Calculated properties

compound  space group  method  result
ZnB2O4  C2, #5  r2SCAN+D4  magnetic moment 0.00 μB per atom
monoclinic Sr$_{5}$Cu$_{6}$ThO$_{12}$ (strontium copper thorium oxide)  C2/m, #12  r2SCAN+rVV10, from the optical spectrum  plasma energy of the free electrons 3.70 eV